Calculated properties

r2SCAN meta-GGA predicts that ferroelectric LiNbO3 has a theoretical E_gap of 3.9 eV. In the lab, it shows an optical gap of 3.9 eV (single crystal).

DFT (PBEsol) gives Pb3S2Se (P-3m1) a bulk elastic modulus of 58 GPa.

PBE+D2 predicts that the (10-11) surface of Ti3O2 (titanium oxide) (R-3c) (8.4 Å film) has a density of states N(E) averaged over approximately EF ± 0.2 eV of 0.634 states/eV per atom.

r2SCAN+rVV10 gives an yttrium atom occupying a hafnium lattice site (site 1 of 2) in ordered Hf0.75Zr0.25S2 (P-3m1) (1 in 9) a substitutional energy of 0.6 eV.